First-principles data

Compound  Space group  System  Theory  Total spin magnetic moment of the cell [μ_B]  Maximum local spin moment [μ_B]
Magnéli phase Ti6O11  P-1  N(O) (site 3 of 11), substitution level 1/22  HSE  3  0.626